{"formula": "AgIO3", "sg": "R3m", "xc": "DFT-LDA", "m_e* [m_0]": 0.55}